Q: What does RPBE on r2SCAN geometries give for vacancy-mediated Ni diffusion in niobium carbide (NbC) (space group Fm3̄m) (substituting for Nb, as a complex with a vacant Nb site)?
A: The magnetic moment of Ni (in the lowest state) is 0.55 μB.

Task: estimate the PBEsol on r2SCAN geometries result for Ni on the Si site in iridium monosilicide (IrSi) (space group Pnma).
Answer: magnetic moment of Ni 0 μB